Computed values

- hexagonal CuSc2S3Se in P-6m2: DFT-LDA ΔE_f -1.42 eV per atom